Task: estimate the r2SCAN+rVV10//rev-vdW-DF2 result for the SiH₃SiH₂SiH₂* → SiH₂SiH₂* + SiH₃* reaction on silicon-terminated MnP-type RhSi(011) (axes b < a < c) (remark: the same calculation in rev-vdW-DF2 missed its lab check).
Answer: activation barrier from the adsorbed reactant 0.68 eV

Q: What does r2SCAN+rVV10//rev-vdW-DF2 give for the surface reaction CFCO_ads → CCO_ads + F_ads on single-crystal Cu(111) (remark: the same calculation in rev-vdW-DF2 missed its lab check)?
A: The activation barrier from the adsorbed reactant is 0.44 eV.

Q: What does optB88-vdW//rev-vdW-DF2 give for the bond scission of adsorbed CHNH₂ that gives NH₂* and CH* on the Si-terminated (111) surface of NiSi₂ (remark: the same calculation in rev-vdW-DF2 missed its lab check)?
A: The activation barrier from the adsorbed reactant is 1.09 eV.

Q: What does rev-vdW-DF2 give for the reaction CH2NH2* → CH2* + NH2* on Si-terminated hexagonal MoSi2(10-11) (remark: this method missed its lab check; the surface itself rearranges)?
A: The activation barrier from the adsorbed reactant is 1.20 eV.

Task: estimate the rev-vdW-DF2 result for the decomposition of adsorbed Rh(acac)(CO) to adsorbed Rh(CO) and adsorbed acetylacetonate on the (211) surface of rhodium (acac: acetylacetonate) (remark: this method missed its lab check).
Answer: activation barrier from the adsorbed reactant 0.37 eV

Task: estimate the r2SCAN+rVV10//rev-vdW-DF2 result for BH(ads) → B(ads) + H(ads) on Ir(211) at 14.6 nm⁻² F precoverage (supercell area of 1.09 nm²) (remark: the same calculation in rev-vdW-DF2 missed its lab check on clean surfaces' barriers; the layer rearranges into a higher form than its reference, and a lower one may exist; the layer has a lower arrangement that the search missed; the layer rearranges into a lower form than its reference).
Answer: activation barrier from the adsorbed reactant 1.34 eV

Task: estimate the optB88-vdW//rev-vdW-DF2 result for the surface reaction cyclo[CH(SiH)CHCHCHCH](ads) → Cp(ads) + SiH(ads) on δ-Ni₂Si(100) with Ni termination (b < a < c setting) (remark: the same calculation in rev-vdW-DF2 missed its lab check).
Answer: activation barrier from the adsorbed reactant 0.56 eV

Task: estimate the optB88-vdW//rev-vdW-DF2 result for the reaction RuO(chd)* → RuO* + chd* on Ru(0001) (chd: 1,3-cyclohexadiene) (remark: the same calculation in rev-vdW-DF2 missed its lab check; the barrier may be far too high, as the path may not begin at the reactant's lowest pose; only an estimate, as no saddle converged).
Answer: activation barrier from the adsorbed reactant 1.49 eV